Simulation summary

When interstitial O in zinc-blende GeSi in F-43m (ordered model, neutral, 1e20 defects/cm³, 300 K, relaxation-time approximation) is calculated with r2SCAN + T-matrix and Boltzmann transport (remark: this method missed its lab check; the real, disordered material conducts heat much less well; rough, as an atom is too loosely held to be harmonic), the phonon frequency (below which 50% of the heat is carried) is 1.7 THz and the phonon mean free path (below which 50% of the heat is carried) is 750 nm.
When N,N'-dimethylacetamidine adsorbed on bare Cu(111) (coverage 1.14 per nm², intact) is calculated with vdW-DF2 (remark: the same calculation in r2SCAN+rVV10 missed its lab check), the adsorption energy (negative if bound) is -0.67 eV.
We ran r2SCAN-D4/SMD//B3LYP-D4 on the aqueous cleavage of the Si-N bond of Si(NHSiH3)3-NH2 (a cluster model of silicon nitride) by HO2⁻ (keeping its O-O bond) (associative pathway, 3 additional explicit waters, etchant concentration 1 mol/L) (remark: this method missed its lab check) and found that its Gibbs energy of the reactant complex relative to the separated reactants (25 °C) is 3.6 kJ/mol, its Gibbs energy of the first transition state relative to the separated reactants (Si-O forms, 25 °C) is 45.3 kJ/mol, its Gibbs energy of the first intermediate relative to the separated reactants (adduct, 25 °C) is 28.5 kJ/mol, its Gibbs energy of the second transition state relative to the separated reactants (H transfer, 25 °C) is 37.6 kJ/mol, its Gibbs energy of the second intermediate relative to the separated reactants (adduct, 25 °C) is 4.7 kJ/mol and its Gibbs energy of the third transition state relative to the separated reactants (Si-O forms, 25 °C) is 41.3 kJ/mol.
We ran transition-state theory on rev-vdW-DF2//r2SCAN+rVV10 on the reaction MoO2Cl2 → MoO2Cl* + Cl* at a full inhibitor layer of acetylacetone (enol) (bound by Hacac → C5H7O2* + ½ H2; 3.3 per nm²), less one molecule per cell, on clean (110) surface of molybdenum (cell footprint 1.54 nm², gas pressure set to 10 Pa) (remark: not checked against measurements; from a constrained structure, not a true saddle; its electronic state is in doubt; with estimated vibrations) and found that its log10 of the rate constant of the reaction from the adsorbed state in s⁻¹ (400 °C) is 8.2.